Simulation summary

| Compound | Symmetry | System | Theory | Remark | Result |
|---|---|---|---|---|---|
| calcium zirconium phosphide (CaZrP) | P4/nmm, No. 129 | - | rVV10 | - | density of electronic states g(E) within roughly 0.2 eV on either side of the Fermi level 0.331 states/eV per atom |
| Y₄CTe₂(001) | C2/m, No. 12 | 7.3 Å thick film | DFT-LDA | doubtful: the average over energy may be far from the value at the Fermi level itself, and can even change the other way | density of electronic states g(E) within roughly 0.2 eV on either side of the Fermi level 0.680 states/eV per atom |
| Fe-Al compound Fe₄Al₃ | - | slab cut parallel to the (001) plane, parent-cubic {100} orientation, thickness of about 10 Å, with replacement of the outermost aluminum by silicon | PBEsol+SOC | - | density of electronic states g(E) within roughly 0.2 eV on either side of the Fermi level 0.595 states/eV per atom; largest atomic spin magnetic moment 2.049 μ_B; largest orbital moment magnitude on any atom 0.053 μ_B |
| MgScNiCu | F-43m | (110) surface, 6.6 Å film | DFT-LDA | - | density of electronic states g(E) within roughly 0.2 eV on either side of the Fermi level 0.736 states/eV per atom |
| IrAg2Zn8 | Immm | (001) surface, 11.3 Å film | GGA-PBEsol | doubtful | density of electronic states g(E) within roughly 0.2 eV on either side of the Fermi level 0.333 states/eV per atom |
| Ta11W | Cmmm | (010) surface, 13.9 Å film | GGA-PBEsol | - | density of electronic states g(E) within roughly 0.2 eV on either side of the Fermi level 1.262 states/eV per atom |
| zirconium titanium nitride (ZrTi₃N₂) | Amm2, No. 38 | (010) facet, 3.5 Å thick film | DFT-LDA | - | density of electronic states g(E) within roughly 0.2 eV on either side of the Fermi level 0.774 states/eV per atom |
| Ru-Rh-Pt compound RuRh₂Pt | I4̄m2, No. 119 | (100) facet, 7.6 Å thick film | HSE03 | - | density of electronic states g(E) within roughly 0.2 eV on either side of the Fermi level 1.291 states/eV per atom |
| LaNi₂SbN | Cmcm, No. 63 | - | BLYP | - | density of electronic states g(E) within roughly 0.2 eV on either side of the Fermi level 0.816 states/eV per atom |
| hafnium chromium silicide (Hf₂CrSi₂) | P4/mbm, No. 127 | - | GGA-PBEsol | - | density of electronic states g(E) within roughly 0.2 eV on either side of the Fermi level 0.494 states/eV per atom |
| Sc-Hf-Ru-Co compound ScHfRuCo | F4̄3m, No. 216 | (110) facet, 6.7 Å thick film | HISS+SOC | doubtful | density of electronic states g(E) within roughly 0.2 eV on either side of the Fermi level 0.458 states/eV per atom |
| Rh-Au-Zn compound Rh₂Au₃Zn₄ | P3̄m1, No. 164 | (101̄0) facet, 11.1 Å thick film | r2SCAN+D3(BJ)+SOC | - | density of electronic states g(E) within roughly 0.2 eV on either side of the Fermi level 0.372 states/eV per atom |
| Ti-Pd compound TiPd₃ | I4/mmm, No. 139 | (100) facet, 3.9 Å thick film | HSEsol | - | density of electronic states g(E) within roughly 0.2 eV on either side of the Fermi level 0.544 states/eV per atom |
| Au6In2Sn | C2/m | (010) surface, 8.0 Å film | DFT-LDA | doubtful | density of electronic states g(E) within roughly 0.2 eV on either side of the Fermi level 0.321 states/eV per atom |
| calcium platinum germanide (CaPt₄Ge₂) | P4₂/mnm, No. 136 | (001) facet, 3.9 Å thick film | r2SCAN+SOC | - | density of electronic states g(E) within roughly 0.2 eV on either side of the Fermi level 0.560 states/eV per atom |
| MoRu2Si | P4/mmm | (110) surface, 6.0 Å film | HSE | - | density of electronic states g(E) within roughly 0.2 eV on either side of the Fermi level 0.538 states/eV per atom |
| ScAuSn | - | (10-10) film, about 8 Å thick (on the ordered crystal's own axes), with Pd for the outermost Au | r²SCAN | - | density of electronic states g(E) within roughly 0.2 eV on either side of the Fermi level 0.652 states/eV per atom |
| yttrium zirconium nitride (YZrN₂) | R3̄m, No. 166 | (101̄0) facet, 9.5 Å thick film | DFT-LDA | - | density of electronic states g(E) within roughly 0.2 eV on either side of the Fermi level 0.409 states/eV per atom |
| zirconium gallium silicide (Zr₄GaSi) | - | slab cut parallel to the (101) plane, film thickness ~8 Å, plane indexed on the ordered lattice | optPBE-vdW | - | density of electronic states g(E) within roughly 0.2 eV on either side of the Fermi level 0.944 states/eV per atom |
| SrCa2Zn3 | P4/mmm | (110) surface, 10.4 Å film | HSE | - | density of electronic states g(E) within roughly 0.2 eV on either side of the Fermi level 0.737 states/eV per atom |
| Cu-Al compound CuAl₄ | R3̄m, No. 166 | (112̄0) facet, 11.2 Å thick film | HISS | - | density of electronic states g(E) within roughly 0.2 eV on either side of the Fermi level 0.325 states/eV per atom |
| Nb-Mo compound NbMo₄ | Fmmm, No. 69 | (010) facet, 9.0 Å thick film | DFT-LDA | - | density of electronic states g(E) within roughly 0.2 eV on either side of the Fermi level 0.876 states/eV per atom |
| terbium gold silicide (TbAu₂Si₂) | I4/mmm, No. 139 | (100) facet, 6.4 Å thick film | GGA-PBEsol | - | density of electronic states g(E) within roughly 0.2 eV on either side of the Fermi level 1.918 states/eV per atom; electron spin polarization in an energy window around E_F -74.05 %; largest atomic spin magnetic moment 5.830 μ_B |
| SrIr2CuGa4 | R-3m | (11-20) surface, 8.5 Å film | vdW-DF-cx | doubtful | density of electronic states g(E) within roughly 0.2 eV on either side of the Fermi level 0.391 states/eV per atom |
| magnesium rhodium silicide (MgRh₂Si) | Cmcm, No. 63 | (001) facet, 10.5 Å thick film | r2SCAN+rVV10 | - | density of electronic states g(E) within roughly 0.2 eV on either side of the Fermi level 0.415 states/eV per atom |
| manganese aluminum germanide (MnAl₂Ge) | - | slab cut parallel to the (001) plane, film thickness ~8 Å, plane indexed on the ordered lattice | BEEF-vdW | - | density of electronic states g(E) within roughly 0.2 eV on either side of the Fermi level 0.402 states/eV per atom; largest atomic spin magnetic moment 0.661 μ_B |
| Ta5Te2 | I4/mmm | sheet, 2 layers | rVV10 | - | density of electronic states g(E) within roughly 0.2 eV on either side of the Fermi level 0.660 states/eV per atom |
| nickel tin antimonide (Ni₃Sn₂Sb₂) | Cm, No. 8 | - | GGA-PBEsol | - | density of electronic states g(E) within roughly 0.2 eV on either side of the Fermi level 0.417 states/eV per atom; G_Hill 50.49 GPa; Hill Young's modulus E_H 131.8 GPa; Poisson's ratio (Voigt–Reuss–Hill average) 0.305; longitudinal wave velocity of the polycrystalline aggregate 4.530 km/s; polycrystalline transverse sound velocity 2.400 km/s |
| Ca-Ag-Ga compound CaAg₂Ga | R3̄m, No. 166 | (101̄0) facet, 3.9 Å thick film | DFT-LDA | - | density of electronic states g(E) within roughly 0.2 eV on either side of the Fermi level 0.506 states/eV per atom |
| Rh-Pt compound RhPt | - | slab cut parallel to the (101̄1) plane, t_film ≈ 9 Å, surface ∥ parent {533}_cubic | DFT-LDA | - | density of electronic states g(E) within roughly 0.2 eV on either side of the Fermi level 1.786 states/eV per atom |
| barium niobium rhodium arsenide (BaNbRhAs₂) | I4̄m2, No. 119 | (100) facet, 12.2 Å thick film | MS1 | - | density of electronic states g(E) within roughly 0.2 eV on either side of the Fermi level 0.553 states/eV per atom |
| Ba2AuSe | Pmmn | (100) surface, 9.1 Å film | HSE | - | density of electronic states g(E) within roughly 0.2 eV on either side of the Fermi level 0.507 states/eV per atom |